Calculations on Mg2GaCr3S8 [R-3m] with r2SCAN meta-GGA yield a formation energy of -1.18 eV/atom.
With r2SCAN meta-GGA, we obtain for Ho2V2O7 [Fd-3m] a formation energy of -3.28 eV/atom.
Calculations on CeCuSi [P6_3/mmc] with r2SCAN meta-GGA yield a formation energy of -0.64 eV/atom.
Calculations on Al4As3P [P-43m] with r2SCAN meta-GGA yield a formation energy of -0.65 eV/atom.